We ran RPBE//rev-vdW-DF2 on the dissociation of adsorbed CH3C(CH)CHC(CH2)CH2 into adsorbed CH3C(C)CHC(CH2)CH2 and H on Ru(10-15) and found that its activation barrier relative to the adsorbed reactant is 0.61 eV.
We ran rev-vdW-DF2 on aluminum adlayer on aluminum-terminated RuAl(100) (1.07 nm² of surface per periodic cell) (remark: not checked against measurements; lies above a mixture of thinner and denser layers in rev-vdW-DF2) and found that its average formation energy per adsorbed species at 3.7 per square nanometre, referred to solid aluminum is 0.19 eV, its average formation energy per adsorbed species at 5.6 per square nanometre, referred to solid aluminum is 0.14 eV, its average formation energy per adsorbed species at 7.4 per square nanometre, referred to solid aluminum is 0.09 eV, its average formation energy per adsorbed species at 9.3 per square nanometre, referred to solid aluminum is 0.08 eV and its average formation energy per adsorbed species at 11.2 per square nanometre, referred to solid aluminum is 0.06 eV.